LC-ωPBE-D3(BJ)/SMD//B3LYP-D4 predicts that the Si–O bond-breaking reaction of the SiO2 model cluster SiF3-OSi(OH)3 with HF and HCl in water (3 further explicit waters, etchant at 1 mol/L, its parts already together, associative path) (remark: this method missed its lab check; in ωB97M-V/SMD it lies below a neighboring minimum, so is no barrier from that side) has a Gibbs free energy change at 25 °C from the isolated reactants to the third transition state (transfer of hydrogen) of 17.2 kJ/mol.
r2SCAN-D4/SMD//B3LYP-D4 predicts that Si-Si bond cleavage in Si(SiH3)(OH)2-SiH3 (a cluster model of silicon) by HF2⁻ in aqueous solution (3 further explicit waters, etchant at 1 mol/L, associative path) (remark: this method missed its lab check; in ωB97M-V/SMD it lies below a neighboring minimum, so is no barrier from that side) has a Gibbs free energy change at 25 °C from the isolated reactants to the third transition state (transfer of hydrogen) of 20.7 kJ/mol.